Calculated properties

Ca7Rh20B14 (Fmmm); r²SCAN; K0: 196 GPa
Ti4WC5 (I4/m); r²SCAN; shear modulus: 221 GPa; Young's modulus: 529 GPa